compound  space group  case  method  remark  result
tetragonal LiIrGa2 intermetallic  I4/mmm  Pd dopant on an Ir site (Pd_Ir), 25% Pd-doped, under +1.5% (001) epitaxial strain  DFT (PBEsol)  -  a-axis length 4.330 angstrom; unit-cell edge length c 5.933 angstrom; mean distance between the dopant and its 14 nearest neighbours 2.811 angstrom; ΔV_atom/V_atom 0.673 %
C15 Ni2Zr  -  -  DFT-LDA  -  density of states N(E) averaged over approximately EF ± 0.4 eV 1.068 states/eV per atom
ThAu  Cmcm  -  r2SCAN meta-GGA  -  density of states N(E) averaged over approximately EF ± 0.4 eV 0.952 states/eV per atom
CaMg2  P63/mmc  neutral Mg-on-Ca antisite, 36-atom cell, Mg-rich  r2SCAN+D4  doubtful: it includes the strain energy of another functional's geometry  formation energy 0.20 eV
cubic CrRu2Si (chromium ruthenium silicide)  Fm-3m  (110) facet, 8.3 Å thick layer  DFT (PBE)  not the ground state  total magnetic moment per atom 0.48 μB per atom
GeSi15  Amm2  neutral Si vacancy (site 7 of 8), 32-atom cell, Ge-rich  PET-OMat-S (machine-learned potential)  -  formation energy 3.51 eV
tetragonal Pb3SnS4 (lead tin sulfide)  P4/mmm  -  PBE0  -  calculated widest gap in the density of states around EF 1.025 eV; calculated gap between the highest occupied and lowest unoccupied levels 1.025 eV
rhombohedral GeSb2S4  R3m  neutral vacancy on the Sb sublattice (V_Sb) (site 2 of 2), 28-atom cell, chemical potentials of the pure elements  SevenNet-l3i5 (machine-learned potential)  doubtful: it includes the strain energy of another functional's geometry  formation energy 0.43 eV
Sn3S2Se4  Cm  -  PBE+D3(BJ)  -  calculated lowest direct band-gap energy E_dir 0.667 eV
monoclinic SnVS3Se  Cm  -  PBE+D3(BJ)  -  average interlayer spacing 5.604 angstrom
monoclinic Cd3SSe2  Cm  neutral vacancy on the Cd sublattice (V_Cd) (site 1 of 6), 36 atoms/cell  DFT (PBEsol)  doubtful  net magnetic moment of the simulation cell (spin only) 0.494 μB; highest spin moment of any atom 0.074 μB
PbSiGe2  R3m  Sn substituting for Pb, 1 in 7  DFT-LDA  -  substitution energy -0.43 eV
rhombohedral InCu3O2 (indium copper oxide)  R-3m  (0001) facet, 13.1 Å thick layer  PBE+U+D3(BJ)  doubtful: it includes the strain energy of another functional's geometry  γ_surf 0.40 J m-2
TiAl2  Cmmm  (010) surface, 18.2 Å film  LDA (VWN)  doubtful: it includes the strain energy of another functional's geometry  γ_surf 1.82 J m-2
rhombohedral Zr3CN  R-3  (0001) facet, 21.1 Å thick layer  DFT (PBE)  doubtful: it includes the strain energy of another functional's geometry  γ_surf 2.93 J m-2
tetragonal Si2CGe  P-4m2  neutral Li interstitial (Li_i), 32-atom cell, chemical potentials of the pure elements  DFT (PBE)  doubtful: it includes the strain energy of another functional's geometry  formation energy 0.60 eV
HfNbN2  P3m1  Ti substituting for Hf, 1 in 9  PET-OMat-S (machine-learned potential)  -  substitution energy 0.03 eV
orthorhombic ordered Ni2Ge0.5Si0.5  Pmn21  Bi dopant on a Si site (Bi_Si), 1 out of 4  DFT (PBEsol)  -  a-axis length 3.827 angstrom; cell length b 5.031 angstrom; unit-cell edge length c 7.224 angstrom; mean distance between the dopant and its 10 nearest neighbours 2.617 angstrom; ΔV_atom/V_atom 4.995 %
orthorhombic Ti2WSi6 (titanium tungsten silicide)  C222  -  DFT (PBEsol)  -  average volume per atom 13.6 Å³/atom
monoclinic ordered In0.5Ga0.5N  Cm  (010) facet, 10.1 Å thick layer  DFT-LDA  -  E_vac − E_VBM 5.88 eV
orthorhombic NaLi5CdBr8 (sodium lithium cadmium bromide)  Immm  -  DFT (PBEsol)  -  average high-frequency dielectric constant 3.598
orthorhombic ordered Ge0.5Si0.5O2  Pmmm  -  rigid-ion Morse (force field)  -  GH 153.5 GPa; Young's modulus E in the Hill approximation 391.9 GPa
cubic ordered Ba0.5Sr0.5Zr0.5Ti0.5O3  F-43m  -  DFT (PBE)  -  CBM effective mass 0.62 m_e
orthorhombic CrSBr  Pmmn  -  rev-vdW-DF2  -  average volume per atom 22.0 Å³/atom